First-principles data

According to r²SCAN+rVV10 on rescaled rev-vdW-DF2 geometries, a layer of atomic O on the W(110) surface (10.5 O atoms/nm²) (remark: the same calculation in rev-vdW-DF2 missed its lab check on pure metals) has a mean adsorption energy per O atom, O taken from gaseous H2O minus H2, negative if exothermic of -1.83 eV.
At the RPBE on rescaled rev-vdW-DF2 geometries level, an atomic O overlayer on CoAl(110) with mixed Al/Co termination (4.4 O/nm²) (remark: the same calculation in rev-vdW-DF2 missed its lab check on pure metals) shows a mean adsorption energy per O atom, O taken from gaseous H2O minus H2, negative if exothermic of -0.65 eV.